DFT results

r2SCAN+rVV10 gives the (001) surface of Y2CoC [Immm] (ending in Y over CoC) an electron work function of 3.47 eV.
r²SCAN gives a (0001)-oriented surface of intermetallic CsK2 [P63/mmc, #194] (top layer half a layer of K, then Cs) an electron work function of 1.96 eV.
r²SCAN gives the (001) surface of VCoSi [Pnma] (ending in V over Si) an electron work function of 3.90 eV.
r²SCAN gives a (001)-oriented surface of double perovskite MgO6ReSr2 (top layer MgReO4, then Sr2O2) an electron work function of 3.59 eV.